First-principles data

- MnTe5 in Cmmm: HSE06 (remark: not the ground state) theoretical energy band gap 0.00 eV
- Ga4NPAs2 in Pmm2: PBEsol relative energy vs. P-4m2 ordering -5.631 meV atom⁻¹
- Ti3Bi2Sb in Cmcm: PBEsol lowest Γ-point phonon frequency excluding acoustic modes (imaginary reported as negative) 40.42 cm-1
- Sc2Ag2Cu2InGa in P-4m2: PET-MAD-S 1.6 (machine-learned potential) compression modulus 91 GPa
- Si3P4 in P-43m, on the lattice of Si3As4: r2SCAN Hill-averaged Poisson ratio 0.110, isotropic aggregate V_P 6.820 km s⁻¹, polycrystalline transverse sound velocity 4.514 km s⁻¹, Θ_D (elastic) 528.0 K
- BaLi4Sb2 in R-3m, +2.25% shear strain between [0001] and [11-20]: HSE06 theoretical energy band gap 0.98 eV
- Sb3Se3O2 in I4/mmm: r2SCAN+D3(BJ) formation energy from the elements -0.65 eV/atom
- KGaBr6 in P1, on the lattice of RbGaBr6: r2SCAN G_H 2.17 GPa, polycrystalline Young's modulus (Hill) 5.66 GPa, Hill-averaged Poisson ratio 0.304, isotropic aggregate V_P 1.573 km s⁻¹, polycrystalline transverse sound velocity 0.834 km s⁻¹
- lead thiosilicate (Pb2SiS4) in P21/m: HSE06 Pb-site bond length averaged over the 6 nearest neighbours 3.102 angstrom
- BaAg2SiSe2Te2 in Fmm2: SOGGA (remark: without LO-TO splitting) highest optical phonon frequency at Γ 412 cm-1
- AuAlSnSe4 in P1: PBEsol formation energy from the elements -0.37 eV/atom
- VMo3 in Fm-3m, at 5 GPa: LDA power reflection coefficient at 589 nm 61.98 %, index of refraction at 589 nm 4.021, 589 nm extinction coefficient 4.134, index of refraction at 193 nm 0.709, 193 nm extinction coefficient 3.050
- HfW2CrN2 in P4mm, on the lattice of TiW2CrN2: r2SCAN theoretical energy band gap 0.00 eV
- W2MoReSe8 in Imm2, +2% biaxial strain in the (010) plane: optB88-vdW density of electronic states g(E) within roughly 0.4 eV on either side of the Fermi level 0.275 states/eV per atom
- Pt5Cu in P4/mmm: HSEsol volume per atom 14.3 Å3/atom
- Mn3Ge in P63/mmc: r2SCAN (remark: doubtful) volume per atom 14.2 Å3/atom
- HfCuSi in Pnma: PBEsol power reflection coefficient at 589 nm 50.11 %, index of refraction at 589 nm 3.641, 589 nm extinction coefficient 2.767, index of refraction at 193 nm 1.840, 193 nm extinction coefficient 2.494
- ordered Hf0.5Ti0.5S2 in C2/m: BEEF-vdW directional harmonic mean hole mass ⟨1/m_h*⟩⁻¹ 0.314 m0
- dipotassium oxide (K2O) in P42/mnm: rev-vdW-DF2 (remark: doubtful) directional harmonic mean hole mass ⟨1/m_h*⟩⁻¹ 3.944 m0
- ordered In0.125Al0.875As in Pmm2: GFN1-xTB (tight binding) volume per atom 22.2 Å3/atom
- Sc2Ti2O7 in Fd-3m: r2SCAN volume per atom 10.8 Å3/atom
- BeHgGe2As4 in I-42m: PET-MAD-S 1.6 (machine-learned potential) formation energy from the elements -0.09 eV/atom
- MoVPt2Se8 in P2: PBEsol magnetization M 0.08 Bohr magnetons per atom
- Ba2Cu2AsSbF2 in P4mm: PBEsol formation energy from the elements -1.75 eV/atom